Calculated properties

| Compound | Symmetry | Case | Theory | Remark | Result |
|---|---|---|---|---|---|
| pristine (100) face of TiC | - | ordered monolayer of the thiol C10H5F17S (R-SH → RS* + ½ H2, R = 1H,1H,2H,2H-perfluorodecyl) | BEEF-vdW on rev-vdW-DF2 geometries | not checked against measurements; a small difference, which magnifies errors | reaction energy per additional molecule as coverage goes from 2.68 to 3.06 nm⁻² (negative if favourable) -0.2 eV; reaction energy per additional molecule as coverage goes from 3.06 to 3.57 nm⁻² (negative if favourable) -1.7 eV |
| Ge at the Σ5 (001) twist grain boundary in fcc Rh | - | one solute atom per 0.72 nm² | r2SCAN | only its sign was checked against measurements | Rice-Wang change in work of separation per solute atom, solute at its most stable site on either fracture surface (negative if embrittling) -0.66 eV; change in work of separation per unit area (solute at its most stable site on either fracture surface) -0.15 J/m2 |
| gas-phase protolysis TaH3Cp2 + HI → TaH2Cp2I + H2 | - | - | ωB97M-V//ωB97X-D3(BJ) | this method missed its lab check on activation energies | activation enthalpy at 298 K relative to the separated reactants on the singlet surface 45.6 kJ mol⁻¹ |
| missing oxygen atom with 2 added hydrogen atoms near the GaN(0001)/Al2O3 interface | - | 2.7 Å into the amorphous Al2O3 from interface 1, the Ga face, (0001), of GaN against Al2O3 | HISS | one site in one model; a metastable level in HSE06; the passivant doesn't stay bonded at the defect; includes a wider rearrangement of the stack; the defect moves or rebonds away from this site; the same calculation in HSE06 missed its lab check | thermodynamic charge-state transition energy (+4/+3) from the valence band top of GaN 2.97 eV |
| gaseous ZnClI | - | name: chloroiodozinc | binary-encounter-Bethe (BEB) theory on G0W0 levels//ωB97X-D3(BJ) | not checked against measurements | electron impact energy at maximum σ_ion 66 eV |
| hafnon (HfSiO4) | - | titanium–vacancy complex (Ti_Hf–V_O), charge +2 | r2SCAN | - | Bader charge on a single Si atom at 3.2 Å from the defect centre 3.18 e; Bader charge on a single O atom at 3.3 Å from the defect centre -1.48 e; average net Bader charge of 2 oxygen atoms at a distance of 3.4 Å from the defect centre -1.48 e; Bader charge on a single O atom at 3.5 Å from the defect centre -1.48 e; Bader charge on a single Si atom at 3.6 Å from the defect centre 3.16 e; Bader charge on a single O atom at 3.6 Å from the defect centre -1.52 e |
| 4H-SiC | P63mc | arsenic–carbon complex (As_Si–C_Si), 4H polytype, charge +1, on the Si site with 4 C at 1.88 to 1.89 Å | r2SCAN | - | Bader charge on a single C atom at 3.0 Å from the defect centre -1.98 e; Bader charge on a single C atom at 3.3 Å from the defect centre -2.23 e; Bader charge on a single Si atom at 3.4 Å from the defect centre 2.70 e; average net Bader charge of 3 silicon atoms at a distance of 4.0 Å from the defect centre 2.71 e; Bader charge on a single Si atom at 4.5 Å from the defect centre 2.71 e |
| Si dangling bond (backed by two N and one O) with the Si replaced by As, near the Si4O5N2/Si(001) interface | - | 4.1 Å into the amorphous Si4O5N2 from interface 1 | HISS | one site in one model; the same calculation in HSE06 missed its lab check | 0/-1 CTL with respect to the VBM of Si 1.30 eV |
| Pca2₁ ZrO2 with 6.25% In on cation sites, compensated by vacancies on 1.56% of O sites | - | clamped to the polar phase's (001) plane at 0% biaxial strain, in its own lowest orientation, one quasi-random Zr30In2O63 cell | HSE06 on r2SCAN+rVV10 geometries | not checked against measurements | total energy difference with respect to the Pca2_1 ferroelectric film 0.0 meV per formula unit |
| Si | - | gold–gallium complex (Au_Si–Ga_Si), charge +1, spin 1/2, about Cs symmetry, nucleus: Si with 4 Si at 2.36 Å, 3.78 Å from the atom with the most spin | PBEsol on HSE06 geometries | the isotropic part lacks core polarization | isotropic part of the ²⁹Si hyperfine tensor -8.23 MHz; ²⁹Si anisotropic hyperfine parameter b (with A∥ = a + 2b) -2.72 MHz |
| polar Pca2_1 Hf0.5Zr0.5O2(001) slab between the O faces of two RuO2(100) electrodes shorted together | - | 8 cation planes thick, ordered alloy, rutile RuO2 strained to fit the film, abrupt single-domain model, polarization counted from cubic fluorite, with 1/2 H added for each outermost cation at its top interface, at the bottom electrode | PBEsol on r2SCAN+rVV10 geometries | the same calculation in r2SCAN+rVV10 missed its lab check; an electrode reconstructed; sensitive to spin; includes any change in the interface's bonding | n-type Schottky barrier for P away from the electrode relative to P toward it 1.46 eV |
| second intermediate in the aqueous cleavage of the Si-Si bond of Si(OH)3-Si(OH)3 (a cluster model of silicon) by HF2⁻ | - | 3 further explicit waters, etchant at 1 mol/L, associative path; at this point: with the bond broken and a new group on the center | B3LYP-D4/C-PCM | - | Si–Si distance to the leaving group 4.009 Å; Si–F distance to the incoming group 1.613 Å; angle subtended at the central atom by the added group and the leaving group 155 ° |
| N_O near the a-HfO2/a-InGa3Zn2O8 interface | - | 5.5 Å into the amorphous HfO2 from interface 1, at a site bonded to 4 Hf | HISS | one site in one model; a metastable level in HSE06; includes a wider rearrangement of the stack; not converged with the cell's size; the same calculation in HSE06 missed its lab check | (+4/+3) charge transition level above the VBM of amorphous InGa3Zn2O8 3.17 eV |
| Zn_Al near the a-Al2O3/a-InGaZnO4 interface | - | 0.0 Å into the amorphous InGaZnO4 from interface 1, at a site bonded to 5 O | TASK | one site in one model; a metastable level in HSE06; the glass itself may hold the carrier; involves a charge at which the stack's own anions bond to each other; the same calculation in HSE06 missed its lab check | (+1/0) charge transition level above the VBM of amorphous InGaZnO4 0.37 eV |
| gaseous RuCl3 | - | name: ruthenium trichloride | G0W0@ωB97X-D3(BJ)//ωB97X-D3(BJ) | not checked against measurements | binding energy of occupied level 19, counted from the highest, with levels of like energy grouped 25.5 eV |
| bare Ta(110) | - | P atom (bonded to 4 Ta of the surface) of reacted PH3 (split into P (on Ta) and 3 × H (on Ta)), coverage 0.81 per nm² | RPBE ΔSCF on r2SCAN+rVV10 geometries | not checked against measurements; other products may be lower | XPS chemical shift of P 2p3/2 vs. P bonded to 3 H in PH3(g) (adsorbate-free surface work function added) -4.69 eV |
| AlN | - | scandium–yttrium complex (Sc_Al–Y_Al), in its lowest form at each charge | HSEsol | not checked against measurements | relaxation volume for q = -1, E_F at the VBM 21.3 Å3; defect relaxation volume in charge state -1 at E_F = E_CBM 14.5 Å3; rate of change of the formation energy with equibiaxial tensile strain in (001), charge -1, Fermi level at the top of the valence band -571 meV/%; lowest slope of formation energy vs. tensile strain among defect orientations, uniaxial stress along [100], charge -1, Fermi level at the valence band maximum -219 meV/%; upper limit over orientations of the formation energy vs. tensile strain slope, uniaxial stress along [100], charge -1, Fermi energy at the valence band edge -186 meV/% |
| reaction AlH(N(CH3)2)2* → Al(N(CH3)2)2* + H* on Al-terminated NiAl(100) | - | - | rev-vdW-DF2 | this method puts whole depositions too far uphill | reaction energy E_rxn, non-interacting separate adsorbates 0.09 eV |
| hydroxyl-covered wurtzite-type ZnO(0001) bearing 5.6 bridge-bonded OH groups per square nanometer | - | F atom (bonded to B, and to Zn of the surface; one of 2 alike) of intact adsorbed BF3, coverage 0.92 per nm² | r2SCAN ΔSCF on r2SCAN+rVV10 geometries | its lab check passed, but had no case like this; the slab has an unscreened polarization field; the slab's own field lowers the top's lines by roughly 0.2 eV against the substrate's; a bond of the surface opens | F 1s BE (vs. E_vac of the adsorbate-free surface, one-point calibration to experiment) 689.34 eV |
| adsorbate-free W(110) | - | surface W atom (bonded to 10 W, and to N of the adsorbate; level with the adsorbate-free surface's top heavy atom; one of 2 alike) beside the adsorbed product of the step N2H4 → NHNH2* + H* (N2H4 dissociates at a bond to H), coverage 0.88 per nm² | r2SCAN ΔSCF on r2SCAN+rVV10 geometries | its lab check passed, but had no case like this; the product may have lower forms | W 4f7/2 binding energy (referenced to the Fermi level, calibrated to one measured line) 31.22 eV; W 4f7/2 BE shift from the substrate signal -0.17 eV; initial-state component of the W 4f7/2 binding energy shift with respect to the substrate line -0.04 eV; W 4f7/2 core-level shift from the substrate line (final-state part only) -0.13 eV |
| amorphous GaZnO_x (Ga/Zn = 1/2) | - | O atom (bonded to 1 Ga and 3 Zn; 3.97 Å from the defect) at an O vacancy (charge 0; the missing O was bonded to 1 Ga and 3 Zn; nearest metals Zn at 1.4 Å, Ga at 1.7 Å, Zn at 1.9 Å, Zn at 2.4 Å and Zn at 3.4 Å) | r2SCAN | such values missed their lab check; a learned potential made the glass | electric quadrupole coupling constant C_Q of the O-17 nucleus 2.76 MHz; asymmetry η_Q of the quadrupole coupling tensor 0.86 |
| monoclinic ZrO2 | P21/c | N on O's site next to Ti on Zr's site, charge 0, spin 1/2, on the O site with 3 Zr at a mean 2.09 Å, about C1 symmetry, nucleus: O with 3 Zr at 2.05 to 2.16 Å, 2.83 Å from the atom with the most spin | HSE06 | this charge is never the stable one | integrated p spin density inside the atomic PAW sphere 0.018 electrons |
| a shorted capacitor of polar (Pca21) Hf0.5Zr0.5O2 (001) between Mo-ended MoN(0001) electrodes | - | 8 cation planes thick, ordered alloy, NiAs-type MoN strained to fit the film, abrupt single-domain model, polarization counted from cubic fluorite | r2SCAN+rVV10 | not checked against measurements; the electrode is strained by up to 8.1% | E_z in the film (+z along the out-of-plane polarization) 5.4 MV/cm |
| hydroxylated α-Al2O3(0001) with 15.3 bridging OH/nm² | - | reaction O-H* + Cu(dmap)2 → O-Cu(dmap)* + Hdmap (first ligand exchange; dmap = 1-dimethylamino-2-propoxo), 1.37 nm² cell | RPBE//r2SCAN+rVV10 | not checked against measurements | precursor-state adsorption energy before reaction (negative = bound) 0.72 eV; reaction energy after desorption of the gaseous product, relative to the separated reactants 0.80 eV; best-site reaction energy including product desorption, from separated reactants to separated products (best of the sites found) 0.70 eV; E_rxn with the gaseous product still adsorbed, relative to the separated reactants 1.58 eV; desorption energy of the gaseous product -0.78 eV |
| gaseous Pt(MeCp)Me2(NH2)⁻ | - | doublet, rearranged, anion of: amidodimethyl(methylcyclopentadienyl)platinum | ωB97X-D3(BJ) | - | E_ZPE 5.660 eV |
| reaction Al(CH3CH(CH2)CH3)2(dmap)* → Al(CH3CH(CH2)CH3)2* + dmap* on Al/Cu-terminated η2-CuAl(001) (axes b < c < a) | - | dmap: 1-dimethylamino-2-propoxide | harmonic transition-state theory on r2SCAN+rVV10//rev-vdW-DF2 | the same calculation in rev-vdW-DF2 missed its lab check on barriers; the barrier may be far too high, as the path may not begin at the reactant's lowest pose | log10 of the rate constant of the forward reaction in s⁻¹ at 200 °C -3.6; log10 of the rate constant of the forward reaction in s⁻¹ at 300 °C -0.4; log10 of the rate constant of the forward reaction in s⁻¹ at 400 °C 1.8; log10 of the reverse rate constant in s⁻¹ at 300 °C, per site at unit coverages 3.5; log10 γ at 300 °C, γ = reaction probability per gas-surface collision 0.0 |
| Si dangling bond (backed by three Si) with added OH near the Si2N2O/Si(001) interface | - | 1.0 Å into the Si from interface 2 | HISS | one site in one model; shallow levels aren't counted; a lower structure may be missing; its depth differs with its charge | single stable charge state over the full range of E_F in the Si gap 0.00 e |
| α-AlF3(01-12) at its sixfold site | - | reaction Al(NMe2)2* + F* + Ga(NMe2)3(g) → Al(NMe2)3* + GaF(NMe2)2(g) at a top Al atom (originally bonded to 6 F), 1.92 nm² cell | HSE06-D3(BJ)//r2SCAN+rVV10 | not checked against measurements; a state may be metastable | reaction energy for uptake of the ligand 0.32 eV |
| β-Si3N4(0001) surface terminated with 6.0 F and 6.0 NH per nm² | - | ligand transfer F* + Hhfac → hfac* + HF, which hands hfac to a top Si atom (originally bonded to 3 N and 1 F), 1.50 nm² cell | rev-vdW-DF2//r2SCAN+rVV10 | r2SCAN+rVV10 missed its lab check on barriers | forward activation barrier starting from the adsorbed reactant 2.12 eV; transition-state energy relative to the separated reactants 1.66 eV; activation energy of the reverse reaction, measured from the adsorbed products 1.14 eV; overall barrier height with desorption, max(E_j − E_i) for state j after state i 2.12 eV |
| amorphous In-Zn oxide (In:Zn = 1:3) | - | O atom (bonded to 4 Zn; 2.77 Å from the defect) at interstitial H (charge -1; as H on metal; nearest metals Zn at 1.6 Å, Zn at 1.7 Å, Zn at 2.8 Å, Zn at 3.1 Å and Zn at 3.2 Å) | r2SCAN | such values missed their lab check; a learned potential made the glass; usually not the lowest form at this charge; includes a lasting rearrangement of the glass | electric quadrupole coupling constant C_Q of the O-17 nucleus 1.88 MHz; asymmetry η_Q of the quadrupole coupling tensor 0.19 |
| Co occupying Al sites at the coincidence-lattice interface of Al3Sc(111) against N-terminated TiN(111) | - | one solute atom per 0.87 nm², matched at 1:4 surface cells, rotated by 0°, TiN strained by -3.4% and -3.4% | PBEsol | not checked against measurements; an idealized interface, with no sites tried inside the TiN | lowest segregation energy, referenced to a substitutional site in bulk Al3Sc (negative values favour segregation) -0.03 eV |
| diffusion of the pair of substitutional Sn and a vacancy on Si sites along the (113) twin boundary in C54 TiSi2 | - | with a the shortest axis and c the longest | PBEsol | not checked against measurements | E_m along [1-10] 1.80 eV; in-plane migration barrier perpendicular to [1-10] 2.69 eV; lowest activation energy for migration along the boundary minus that in the bulk 0.87 eV; migration barrier in the easiest direction minus the bulk's, plus the segregation energy -1.81 eV |